Calculated properties

Mg2Sn2AsP3 (space group C2, no. 5), elements: As and Sn / r2SCAN+rVV10 / minimum As/Sn site-exchange energy: 2.37 eV